## Bi2Sb2AsP3 (Cm)
HSE06 results
remark: doubtful: it includes the strain energy of another functional's geometry
mixing energy relative to BiSbAs₂ and BiSbP₂ in the Pm structure: -0.124 meV atom⁻¹